First-principles data

When Ca3SnSe4 (space group R-3m, No. 166) is calculated with r²SCAN, the bulk modulus is 52 GPa.
We ran the bands' velocities (r2SCAN, with PBEsol's spin-orbit correction) on W2BeB (space group Amm2, No. 38) and found that its plasma frequency ωp (r²SCAN, with any spin-orbit correction) is 5.75 eV.
When KCrO2 (space group R-3m) is calculated with HSE06, the optical birefringence at a wavelength of 193 nm based on the HSE06 electronic structure is 0.397 and the 193 nm refractive index calculated with the HSE06 hybrid functional is 2.50.
When Al2SiTe (space group I-42d, No. 122) is calculated with HSE06+D3, the calculated minimum direct band gap is 1.51 eV, the ρ is 3.43 g/cm3 and the ΔE vs. competing phases is 70 meV/atom.
When L21 ScPd2Al is calculated with PBEsol, the e-ph-limited resistivity at 300 K, minimised over current direction is 20.66 μΩ cm, the electrical resistivity anisotropy ratio (max/min) is 1.00, the phonon contribution to the electrical resistivity at 77 K (Ziman formula) is 4.44 μΩ cm, the temperature coefficient of the phonon-limited resistivity at 300 K is 0.345 % per K, the Drude relaxation time at 300 K is 7.1 fs and the plasma frequency (PBEsol) is 5.79 eV.
When HgBeS2 (space group I-42d) is calculated with HSE06+D3, the cell volume per atom is 18.4 A^3/atom.
When LaAu11Al (space group C2/m, No. 12) is calculated with Meep, on r2SCAN, the extinction ratio of the wire-grid polarizer at 365 nm is 22.2 dB and the WGP transmittance T at λ = 365 nm is 65 %.
We ran r²SCAN on the Sc6Co2H(001) surface (space group P21/c, No. 14) (non-spin-polarized) and found that its surface energy per unit area is 1.22 J/m^2.